Relaxed structures from a DFT study of randomly placed S atoms on Ir sites in Ir (Fm-3m); 12.0 per 100 lattice sites

They can include metastable forms, forms that only their symmetry keeps from distorting, and reference structures, such as a clean host or a free molecule. Many lattices were held, and may come from another functional. Learned potentials proposed many of the starting structures, and made any amorphous part.

A periodic cell (183 Ir and 25 S atoms), relaxed in PBEsol with the lattice free:
208
Lattice="3.8376 -7.7008 -11.5716 -11.6165 3.8394 -7.7418 7.7385 11.5589 -3.8413" pbc="T T T"
Ir -1.991 3.858 -21.236
Ir 0.008 5.711 -21.204
Ir -5.813 -1.864 -19.329
Ir -3.881 -0.006 -19.286
Ir -1.996 1.911 -19.293
Ir -3.878 3.847 -19.304
Ir -0.054 3.83 -19.279
Ir -1.939 5.733 -19.289
Ir 1.891 5.804 -19.305
Ir -0.024 7.696 -19.332
S 0.091 1.893 -17.921
Ir -7.732 -1.885 -17.391
Ir -3.906 -1.914 -17.373
Ir -5.808 -0.006 -17.383
Ir 3.843 2.02 -17.36
Ir 1.96 3.913 -17.396
Ir 5.771 3.922 -17.363
Ir -3.891 5.774 -17.353
Ir 0.008 5.805 -17.411
Ir -1.948 7.695 -17.392
Ir 1.871 7.706 -17.365
Ir -5.808 -3.85 -17.313
Ir -1.986 -0.037 -17.332
Ir -3.879 1.911 -17.339
Ir -2.019 3.816 -17.346
Ir -0.025 9.645 -17.34
S 2.322 -0.162 -16.997
S 4.196 5.662 -16.979
S -0.243 4.118 -15.868
Ir -3.897 -3.869 -15.464
Ir -0.052 -3.874 -15.465
Ir 1.843 -1.942 -15.526
Ir 3.808 3.899 -15.462
Ir 3.784 7.68 -15.491
Ir 1.901 9.596 -15.454
Ir -2.012 -1.956 -15.43
Ir -5.836 -1.941 -15.439
Ir -0.162 -0.084 -15.393
Ir -7.74 0.01 -15.444
Ir -3.912 -0.031 -15.434
Ir 3.956 0.032 -15.399
Ir -5.794 1.884 -15.397
Ir -2.052 1.88 -15.42
Ir 5.784 1.955 -15.445
Ir -3.908 3.836 -15.408
Ir 7.701 3.832 -15.443
Ir -1.951 5.749 -15.414
Ir -5.762 5.8 -15.393
Ir 1.852 5.788 -15.425
Ir 5.869 5.813 -15.378
Ir -3.838 7.712 -15.4
Ir -0.008 7.662 -15.415
Ir -1.925 9.598 -15.409
S 1.743 2.001 -14.751
Ir -1.957 -3.852 -13.556
Ir 3.82 5.823 -13.582
Ir -0.054 -5.761 -13.544
Ir 1.883 -3.895 -13.515
Ir -3.902 -2.002 -13.541
S 0.634 -1.903 -13.525
Ir -9.623 0.015 -13.482
Ir -5.832 -0.026 -13.514
Ir -2.019 -0.037 -13.5
Ir 1.92 0.042 -13.516
Ir 5.825 0.026 -13.453
Ir -7.737 1.902 -13.502
Ir -3.941 1.922 -13.509
Ir -0.185 1.86 -13.522
Ir 3.929 1.935 -13.518
Ir 7.719 1.932 -13.496
Ir -2.009 3.824 -13.47
Ir 5.848 3.844 -13.477
Ir -5.846 3.854 -13.536
Ir 1.964 3.897 -13.475
Ir -0.038 5.746 -13.525
Ir -3.89 5.801 -13.535
Ir 7.815 5.778 -13.529
Ir -5.812 7.727 -13.506
Ir -1.929 7.696 -13.518
Ir 5.761 7.706 -13.532
Ir -3.842 9.608 -13.512
Ir -0.047 9.625 -13.544
Ir 3.812 9.611 -13.532
Ir -1.906 11.549 -13.48
S 3.91 -1.315 -13.417
S 9.531 4.266 -13.139
S 1.996 7.723 -12.85
S 5.455 5.572 -11.96
S 7.263 7.965 -11.753
Ir 1.941 -5.724 -11.595
Ir 3.859 -3.855 -11.606
Ir -2.012 -1.989 -11.61
Ir -3.928 -0.074 -11.636
Ir -0.118 -0.088 -11.618
Ir -7.758 -0.031 -11.567
Ir -5.799 1.923 -11.563
Ir -2.033 1.954 -11.569
Ir -7.675 3.822 -11.565
Ir -0.102 3.837 -11.558
Ir -3.942 3.895 -11.63
Ir -5.831 5.779 -11.583
Ir -1.992 5.789 -11.573
Ir -3.884 7.709 -11.573
Ir -0.063 7.705 -11.598
Ir -1.924 9.609 -11.562
Ir -5.835 9.666 -11.605
Ir 1.915 9.674 -11.596
Ir 0.035 11.536 -11.559
Ir -0.03 -3.859 -11.537
Ir 1.899 -1.952 -11.527
Ir 5.841 -1.958 -11.547
Ir 3.904 0.018 -11.524
Ir -9.658 1.989 -11.548
Ir 5.823 1.956 -11.521
S 1.802 2.548 -11.521
Ir 7.79 3.821 -11.541
Ir 3.911 3.857 -11.518
Ir 1.946 5.787 -11.534
Ir 9.717 5.837 -11.494
Ir 3.874 7.727 -11.533
Ir -3.859 11.531 -11.522
Ir -1.873 13.397 -11.523
S 0.019 5.732 -10.235
S -3.73 1.547 -10.017
Ir 1.98 -3.862 -9.67
Ir -5.85 -0.037 -9.67
Ir 1.928 -0.037 -9.673
S 0.006 1.252 -9.693
Ir -7.728 1.901 -9.699
Ir -9.639 3.912 -9.732
Ir -2.116 3.862 -9.672
Ir -7.711 5.805 -9.666
Ir -3.917 5.8 -9.664
Ir 5.757 7.618 -9.678
Ir -5.811 7.705 -9.673
Ir -3.887 9.63 -9.658
Ir -0.021 9.594 -9.669
Ir 0.019 -1.977 -9.615
Ir 3.906 -1.955 -9.638
Ir -1.969 -0.014 -9.606
Ir 5.821 -0.004 -9.623
Ir 2.025 3.83 -9.592
Ir 5.836 3.828 -9.59
Ir -5.837 3.874 -9.64
Ir 7.775 5.724 -9.557
Ir 3.888 5.756 -9.583
Ir -1.986 7.72 -9.596
Ir 3.888 9.676 -9.609
Ir -1.902 11.549 -9.641
Ir 1.89 11.526 -9.61
Ir 0.035 13.458 -9.567
Ir 3.918 1.916 -9.539
S 1.771 7.689 -8.929
S 7.698 7.739 -8.437
S 3.77 -0.031 -8.264
S -0.64 3.875 -7.897
Ir 1.98 -1.963 -7.685
Ir -1.992 -1.89 -7.668
Ir -3.925 -0.056 -7.695
Ir 0.03 0.046 -7.698
Ir -5.91 1.947 -7.727
S -8.446 3.845 -7.742
Ir 3.845 3.84 -7.676
Ir -3.951 3.877 -7.713
Ir 1.942 5.733 -7.678
Ir 5.772 5.738 -7.702
Ir -5.799 5.788 -7.729
Ir -2.041 5.78 -7.714
Ir -3.898 7.7 -7.719
Ir 3.861 7.665 -7.683
S 5.195 9.536 -7.668
Ir -1.905 9.648 -7.729
Ir 1.942 9.636 -7.698
Ir 0.007 11.525 -7.71
Ir 3.866 11.582 -7.691
Ir -1.914 1.948 -7.646
Ir 2.003 1.939 -7.637
Ir -0.108 7.7 -7.625
S -3.944 1.916 -6.486
Ir 0.058 -1.879 -5.816
Ir -1.872 0.003 -5.76
Ir 1.945 -0.02 -5.762
Ir -5.857 3.86 -5.788
Ir -1.896 3.887 -5.773
Ir -3.973 5.747 -5.771
Ir 3.879 5.766 -5.763
Ir 0.008 1.898 -5.721
Ir 3.917 1.936 -5.739
Ir 1.958 3.846 -5.72
Ir 0.081 5.751 -5.729
Ir 1.952 7.696 -5.746
S 6.476 7.659 -5.674
Ir 7.828 9.621 -5.748
Ir 3.84 9.653 -5.732
Ir 5.822 11.606 -5.747
S 1.943 1.899 -4.432
S 7.375 11.198 -4.074
Ir -5.753 1.928 -3.936
Ir -0.041 -0.053 -3.789
Ir -1.904 1.903 -3.821
Ir 0.001 3.861 -3.824
Ir 3.921 3.908 -3.799
Ir 1.985 5.717 -3.824
Ir 3.833 7.717 -3.843
Ir 5.769 9.614 -3.796
Ir 0.044 1.959 -1.938
Ir 1.95 3.837 -1.917
Ir 3.871 5.781 -1.922

A periodic cell (183 Ir and 25 S atoms), relaxed in PBEsol with the lattice free:
208
Lattice="-0.0156 11.5869 -7.7243 0.0081 -7.7273 -11.5902 -15.4317 0.0195 -0.0021" pbc="T T T"
Ir -11.506 3.824 -19.264
S -0.678 3.807 -19.247
S -15.301 1.375 -17.457
Ir -7.691 1.933 -17.376
Ir -11.62 1.958 -17.426
Ir -3.859 1.956 -17.37
Ir -13.56 3.835 -17.398
Ir -9.604 3.812 -17.411
Ir -1.959 3.884 -17.378
Ir -5.806 3.892 -17.336
Ir -5.761 -1.918 -15.454
Ir -11.575 0.01 -15.475
Ir -7.679 0.001 -15.46
Ir -3.856 -0.001 -15.459
Ir -9.684 1.932 -15.47
Ir -5.768 1.922 -15.471
Ir -7.764 3.848 -15.451
Ir -15.432 3.891 -15.47
Ir -9.794 5.717 -15.521
Ir -13.512 5.797 -15.462
Ir -5.739 5.801 -15.454
Ir -1.939 5.764 -15.451
Ir -1.97 -1.905 -15.449
Ir -0.033 0.037 -15.444
Ir -13.504 1.949 -15.419
Ir -1.956 1.976 -15.414
Ir -11.612 3.799 -15.441
Ir -3.85 3.85 -15.438
Ir -1.943 -3.851 -13.601
Ir -1.91 0.031 -13.575
Ir -0.009 1.953 -13.551
Ir -11.634 5.792 -13.579
S -7.124 5.804 -13.624
Ir -5.756 -3.864 -13.542
Ir -13.568 -3.76 -13.543
Ir -9.547 -3.803 -13.537
Ir -7.709 -1.865 -13.533
Ir -3.858 -1.928 -13.545
Ir -0.03 -1.919 -13.541
Ir -13.527 0.021 -13.507
Ir -9.647 -0.008 -13.519
Ir -5.757 0.002 -13.523
Ir -11.569 1.881 -13.534
Ir -3.866 1.923 -13.524
S -7.844 2.607 -13.475
Ir -13.53 3.868 -13.538
Ir -9.783 3.864 -13.51
Ir -5.766 3.854 -13.497
Ir -1.93 3.877 -13.523
Ir -3.797 5.801 -13.51
Ir -0.016 5.807 -13.501
S -12.171 -1.898 -13.416
S -7.652 -3.929 -12.184
S -10.932 -4.079 -11.757
Ir -3.805 -0.012 -11.663
Ir -5.731 -5.875 -11.574
S -1.854 -5.03 -11.609
Ir -15.297 -3.903 -11.557
Ir -3.905 -3.895 -11.622
Ir -5.745 -1.895 -11.619
Ir -9.662 -1.819 -11.552
Ir -11.594 0.049 -11.572
Ir -7.667 -0.028 -11.641
Ir -0.021 0.015 -11.618
Ir -13.528 1.943 -11.604
Ir -9.724 1.945 -11.616
Ir -5.699 1.891 -11.606
Ir -1.903 1.924 -11.626
Ir -15.433 3.901 -11.593
Ir -11.628 3.871 -11.616
Ir -3.853 3.869 -11.613
Ir -13.505 5.785 -11.585
Ir -5.788 5.78 -11.569
Ir -1.941 5.828 -11.598
S -9.633 6.461 -11.65
Ir -11.619 7.683 -11.626
Ir -3.853 7.72 -11.564
Ir -15.429 7.759 -11.627
S -13.378 -6.434 -11.524
Ir -9.514 -5.849 -11.53
Ir -13.561 -1.874 -11.531
Ir -7.672 3.755 -11.483
Ir -7.668 7.765 -11.514
S -2.135 -1.688 -11.134
S -8.299 1.997 -9.763
Ir -3.868 -5.812 -9.658
Ir -11.611 -1.868 -9.67
Ir -7.69 -1.82 -9.65
Ir -13.538 0.027 -9.661
Ir -9.637 0.028 -9.681
Ir -5.77 -0.022 -9.702
Ir -3.794 1.954 -9.666
Ir -0.03 1.958 -9.684
Ir -13.511 3.905 -9.709
Ir -9.676 3.886 -9.652
Ir -1.943 3.9 -9.709
Ir -11.638 5.786 -9.664
Ir -3.826 5.788 -9.655
Ir -0.013 5.813 -9.731
Ir -13.503 7.748 -9.7
Ir -5.799 7.724 -9.686
Ir -1.925 7.714 -9.656
Ir -15.421 9.611 -9.694
Ir -11.546 9.618 -9.694
Ir -3.876 9.668 -9.684
Ir -7.716 -5.869 -9.615
Ir -5.705 -3.875 -9.629
Ir -1.919 -3.888 -9.591
Ir -13.542 -3.774 -9.619
Ir -9.769 -3.789 -9.632
Ir -3.874 -1.958 -9.629
Ir -0.019 -1.911 -9.625
Ir -1.915 0.043 -9.633
Ir -11.622 1.97 -9.644
Ir -5.764 3.843 -9.643
Ir -7.667 5.754 -9.641
Ir -9.633 7.651 -9.615
Ir -7.688 9.665 -9.629
Ir -15.396 -5.758 -9.543
S -11.786 -5.336 -9.303
S -7.733 -3.831 -8.531
S -5.691 1.821 -8.324
Ir -9.684 -1.845 -7.755
S -15.387 3.316 -7.752
Ir -11.586 3.877 -7.774
Ir -9.698 5.792 -7.784
Ir -1.88 5.776 -7.763
Ir -11.553 7.725 -7.778
Ir -3.837 7.676 -7.754
Ir -0.031 7.701 -7.771
Ir -13.429 9.613 -7.763
Ir -2.028 9.658 -7.757
Ir -11.561 -3.766 -7.655
Ir -3.841 -3.846 -7.689
Ir -0.028 -3.837 -7.701
Ir -13.525 -1.876 -7.717
Ir -5.798 -1.88 -7.684
Ir -1.937 -1.898 -7.684
Ir -11.584 0.043 -7.748
Ir -7.666 0.031 -7.725
Ir -3.888 0.021 -7.697
Ir -0.019 0.005 -7.685
Ir -13.502 1.954 -7.743
Ir -9.598 1.969 -7.728
Ir -1.977 1.958 -7.714
Ir -3.802 3.916 -7.717
Ir -7.71 3.964 -7.706
Ir -5.781 5.774 -7.727
Ir -7.735 7.702 -7.739
Ir -9.589 9.608 -7.703
Ir -7.651 11.529 -7.735
Ir -3.904 11.576 -7.729
S -5.441 9.29 -7.495
S -13.516 5.66 -7.129
Ir -9.679 -3.849 -5.872
Ir -9.615 0.046 -5.921
Ir -11.571 1.94 -5.871
Ir -7.67 2.012 -5.856
Ir -9.61 3.926 -5.857
Ir -13.508 -3.829 -5.807
Ir -5.752 -3.832 -5.781
Ir -1.934 -3.846 -5.802
S -7.766 -2.632 -5.795
Ir -11.574 -1.859 -5.823
Ir -3.867 -1.898 -5.797
Ir -0.012 -1.93 -5.797
Ir -13.492 0 -5.837
Ir -5.785 -0.026 -5.768
Ir -1.948 0.021 -5.794
Ir -0.025 1.934 -5.805
Ir -3.872 1.96 -5.797
Ir -5.758 3.865 -5.808
Ir -1.972 3.91 -5.774
Ir -11.564 5.753 -5.799
Ir -7.658 5.781 -5.821
Ir -3.866 5.802 -5.817
Ir -0.041 5.799 -5.792
Ir -13.453 7.713 -5.832
Ir -5.825 7.724 -5.795
Ir -1.935 7.74 -5.805
Ir -13.514 3.815 -5.707
S -9.643 7.74 -5.189
S -7.734 0.145 -4.568
Ir -13.483 -1.922 -3.928
Ir -1.939 -1.928 -3.905
Ir -11.495 -0.06 -3.914
Ir -3.852 0.003 -3.872
S -10.276 1.928 -3.901
Ir -1.983 1.943 -3.917
Ir -5.79 1.971 -3.887
Ir -11.517 3.894 -3.909
Ir -7.684 3.88 -3.884
Ir -3.872 3.891 -3.881
Ir -0.096 3.924 -3.932
Ir -13.506 5.806 -3.9
Ir -9.596 5.768 -3.889
Ir -5.714 -1.913 -3.788
S -9.696 -1.63 -3.338
S -15.391 -0.066 -3.232
S -13.418 2.059 -3.172
Ir -0.054 1.978 -2.079
Ir -5.787 0.006 -1.958
Ir -7.664 1.865 -1.961
Ir -3.893 1.919 -1.962
Ir -13.436 -0.009 -1.892
Ir -1.965 0.032 -1.927
Ir -11.493 1.96 -1.893
Ir -9.557 0.015 -1.802
